formula; space group; system; theory; mean outward NN displacement Δr around the defect [Å]; maximum displacement of a host atom from its unrelaxed position [Å]
Ag3CuIn8; #89; neutral Cu on the Ag site (Cu_Ag) (site 1 of 3), 24-atom supercell; r²SCAN; -0.081; 0.091
PbCd3Se2Te2; #6; neutral Te on the Cd site (Te_Cd) (site 3 of 3), 32-atom supercell; HSE; 0.168; 0.571